{"compound": "W3CrB4", "space_group": "#44", "method": "SevenNet-0 (machine-learned potential)", "enthalpy of formation [eV atom⁻¹]": -0.5}
{"compound": "Cs3Rb2AuBiSb", "space_group": "#160", "method": "BEEF-vdW", "enthalpy of formation [eV atom⁻¹]": -0.5}
{"compound": "Mg2Sc6O", "space_group": "#225", "method": "HSE06", "remark": "doubtful: it includes the strain energy of another functional's geometry", "enthalpy of formation [eV atom⁻¹]": -0.7}
{"compound": "Ag5Sn", "space_group": "#65", "method": "r2SCAN+D3(BJ)", "remark": "doubtful: it includes the strain energy of another functional's geometry", "enthalpy of formation [eV atom⁻¹]": 0.0}
{"compound": "NbBSe", "space_group": "R-3m", "system": "sheet, 1 layer", "method": "r2SCAN+D3(BJ)", "enthalpy of formation [eV atom⁻¹]": -0.9}
{"compound": "Hf2ZrS4Se2", "space_group": "Cm", "system": "sheet, 1 layer", "method": "rVV10", "enthalpy of formation [eV atom⁻¹]": -1.5}
{"compound": "Ta5W3", "space_group": "Im-3m", "method": "HSE06", "enthalpy of formation [eV atom⁻¹]": 0.0}
{"compound": "CdGa4O7", "space_group": "#15", "method": "LDA", "remark": "doubtful: it includes the strain energy of another functional's geometry", "enthalpy of formation [eV atom⁻¹]": -2.0}